DFT results

Q: What does DFT (LDA) give for Ta3NbIr8 in P1 (remark: doubtful: it includes the strain energy of another functional's geometry)?
A: The energy of mixing from TaIr2 and NbIr2 in the C2/m structure is 0.230 meV/atom.